[r2SCAN meta-GGA] N_O near the a-HfO2/a-InGaZn4O7 interface, 4.0 Å into the amorphous InGaZn4O7 from interface 2, at a site bonded to 1 Ga + 2 Zn (remark: one site in one model; includes a wider rearrangement of the stack; not converged with the cell's size; an unsure charge correction; the same calculation in HSE06 missed its lab check): disproportionation energy U_eff for 2 D^q → D^(q+1) + D^(q−1), q = +4 = -0.75 eV
[r2SCAN meta-GGA] Si on C's site near the interface of SiO2 on 4H-SiC(1-100), 5.6 Å into the 4H-SiC from interface 2, at a site bonded to 4 Si (remark: one site in one model; the same calculation in HSE06 missed its lab check): disproportionation energy U_eff for 2 D^q → D^(q+1) + D^(q−1), q = +1 = 0.37 eV
[HISS] an Al vacancy near the interface of Si3N4 on the polar faces of Al0.25Ga0.75N, 5.8 Å into the Al0.25Ga0.75N from interface 1, the metal face, (0001), of Al0.25Ga0.75N against Si3N4, at a site bonded to 4 N (remark: one site in one model; a broken-symmetry spin state; the same calculation in HSE06 missed its lab check): disproportionation energy U_eff for 2 D^q → D^(q+1) + D^(q−1), q = 0 = 0.37 eV
[r2SCAN meta-GGA] interstitial O near the interface of amorphous HfO2 on amorphous InGa3Zn2O8, 0.1 Å into the amorphous HfO2 from interface 2, bonded to 1 Hf + 2 O at charge +2, bonded to 2 Hf + 1 In at charge -2 (remark: one site in one model; the same calculation in HSE06 missed its lab check): disproportionation energy U_eff for 2 D^q → D^(q+1) + D^(q−1), q = 0 = 1.33 eV
[HSE06 hybrid DFT] interstitial O atom near the interface of Al2SiO5 with GaN(0001), 0.0 Å into the amorphous Al2SiO5 from interface 2, the N face, (000-1), of GaN against Al2SiO5, bonded to 1 Al + 3 Ga at charge +2, bonded to 1 Ga + 2 Si at charge -2 (remark: one site in one model; this method missed its lab check): disproportionation energy U_eff for 2 D^q → D^(q+1) + D^(q−1), q = -1 = -0.67 eV
[HSE06 hybrid DFT] N vacancy close to the GaN(0001)/HfO2 interface, 3.5 Å into the GaN from interface 2, the N face, (000-1), of GaN against HfO2, at a site bonded to 4 Ga (remark: one site in one model; this method missed its lab check): disproportionation energy U_eff for 2 D^q → D^(q+1) + D^(q−1), q = +2 = -0.14 eV, disproportionation energy U_eff for 2 D^q → D^(q+1) + D^(q−1), q = +1 = 2.55 eV, disproportionation energy U_eff for 2 D^q → D^(q+1) + D^(q−1), q = 0 = -0.23 eV
[r2SCAN+rVV10] vacancy on a W site near the interface of amorphous Al2O3 on monolayer WSe2, 3.2 Å into the monolayer WSe2 from interface 2, at a site bonded to 6 Se (remark: one site in one model; the carrier is trapped on other atoms nearby; the same calculation in HSE06 missed its lab check): disproportionation energy U_eff for 2 D^q → D^(q+1) + D^(q−1), q = 0 = 0.63 eV, disproportionation energy U_eff for 2 D^q → D^(q+1) + D^(q−1), q = -1 = 0.52 eV
[HISS] O2 interstitial in amorphous In-Ga oxide with a cation ratio of In:Ga = 3:1, mean over sites beside voids (remark: a learned potential made the glass; not checked against measurements, and a related check on crystals missed): effective electron–electron correlation energy U = 0.44 eV
[HISS] an O vacancy near the interface of orthorhombic Hf0.5Zr0.5O2(100) on amorphous Al2O3, 0.7 Å into the amorphous Al2O3 from interface 1, at a site bonded to 2 Al + 1 Hf (remark: one site in one model; a lower structure may be missing; the same calculation in HSE06 missed its lab check): disproportionation energy U_eff for 2 D^q → D^(q+1) + D^(q−1), q = +1 = 0.41 eV
[HISS] missing O atom near the interface of amorphous La2O3 with amorphous SiO2, 5.8 Å into the amorphous SiO2 from interface 2, at a site bonded to 2 Si (remark: one site in one model; includes a wider rearrangement of the stack; not converged with the cell's size; an unsure charge correction; the same calculation in HSE06 missed its lab check): disproportionation energy U_eff for 2 D^q → D^(q+1) + D^(q−1), q = +1 = -3.26 eV
[r2SCAN meta-GGA] interstitial O near the interface of amorphous Al2O3 on bixbyite In2O3(001), 2.7 Å into the amorphous Al2O3 from interface 2, bonded to 1 Al + 1 In + 1 O at charge +2, bonded to 3 Al at charge -2 (remark: one site in one model; not converged with the cell's size; its depth differs with its charge; the same calculation in HSE06 missed its lab check): disproportionation energy U_eff for 2 D^q → D^(q+1) + D^(q−1), q = +1 = -0.12 eV
[HSE06 hybrid DFT] interstitial oxygen near the interface between amorphous Al2O3 and the underlying amorphous In3GaZn2O8, 2.5 Å into the amorphous In3GaZn2O8 from interface 2, bonded to 1 Ga + 2 In + 1 Zn at charge +1, bonded to 3 In + 1 Zn at charge -2 (remark: one site in one model; not converged with the cell's size; this method missed its lab check): disproportionation energy U_eff for 2 D^q → D^(q+1) + D^(q−1), q = -1 = -1.24 eV
[HSE06 hybrid DFT] a Ge dangling bond (backed by three Ge) near the interface of GeO2 on Ge(110), 0.9 Å into the Ge from interface 1 (remark: one site in one model; this method failed its lab check on Si and SiC): disproportionation energy U_eff for 2 D^q → D^(q+1) + D^(q−1), q = 0 = 0.34 eV
[HISS] interstitial O near the interface of SiO2 on Si0.75Ge0.25(001) strained to Si, 3.7 Å into the amorphous SiO2 from interface 2, bonded to 1 O + 1 Si at charge 0, bonded to 2 Si at charge -2 (remark: one site in one model; the defect moves or rebonds away from this site; its depth differs with its charge; the same calculation in HSE06 missed its lab check): disproportionation energy U_eff for 2 D^q → D^(q+1) + D^(q−1), q = -1 = 0.85 eV
[HISS] missing O atom near the interface of amorphous La2O3 with amorphous HfO2, 1.5 Å into the amorphous La2O3 from interface 2, at a site bonded to 1 Hf + 2 La (remark: one site in one model; a lower structure may be missing; the same calculation in HSE06 missed its lab check): disproportionation energy U_eff for 2 D^q → D^(q+1) + D^(q−1), q = +1 = 0.22 eV
[HISS] As vacancy in the interfacial region of pseudomorphic In0.5Al0.5As on In0.5Ga0.5As(001), 8.1 Å into the In0.5Al0.5As from interface 2, at a site bonded to 2 Al + 2 In (remark: one site in one model; the defect moves or rebonds away from this site; includes a wider rearrangement of the stack; not converged with the cell's size; the same calculation in HSE06 missed its lab check): disproportionation energy U_eff for 2 D^q → D^(q+1) + D^(q−1), q = -2 = -0.19 eV